DFT results

Within rev-vdW-DF2, the band of the umbrella of CH3 bonded to N (6 modes per cell) at the reacting site before the step O-Mo(NMe2)3* → O-MoH(NMe2)2* + MeN=CH2 (earlier: Mo(NMe2)4 binds at O-H and loses NMe2 as HNMe2) on hydroxylated (101) face of α-cristobalite SiO2 with 4.9 OH nm⁻² present as single silanols (in-plane cell area of 1.6 nm²) (remark: such values missed their lab check in r2SCAN+rVV10) is found to have an intensity-weighted mean harmonic frequency of 1386 cm⁻¹.